{"formula": "CH3OH(ads) → CH2OH(ads) + H(ads) on MeCp-covered Rh(111) (1.9 MeCp/nm²)", "case": "1.57 nm² cell", "xc": "rev-vdW-DF2", "remark": "this method missed its lab check on clean surfaces' barriers", "transition-state energy relative to the adsorbed reactant [eV]": 0.60, "reverse Ea relative to isolated adsorbed products [eV]": 0.72}
{"formula": "the reaction H2* → 2 H* on Mo(110) precovered with 6.2 I per nm²", "case": "1.12 nm² cell", "xc": "rev-vdW-DF2", "remark": "this method missed its lab check on clean surfaces' barriers", "transition-state energy relative to the adsorbed reactant [eV]": 0.06, "reverse Ea relative to isolated adsorbed products [eV]": 1.08, "transition-state energy referenced to the vapour-phase reactant [eV]": -0.12, "change in transition-state energy from the clean surface, with both energies relative to the gas [eV]": 0.22}
{"formula": "bond-breaking step HCOOH* → HCOO* + H* on chlorine-precovered iridium (111), 7.8 Cl nm⁻²", "case": "1.03 nm² cell", "xc": "optB88-vdW//rev-vdW-DF2", "remark": "the same calculation in rev-vdW-DF2 missed its lab check on clean surfaces' barriers; the search may have missed a lower arrangement of the layer", "transition-state energy relative to the adsorbed reactant [eV]": 1.08, "reverse Ea relative to isolated adsorbed products [eV]": 0.98, "transition-state energy referenced to the vapour-phase reactant [eV]": 0.72}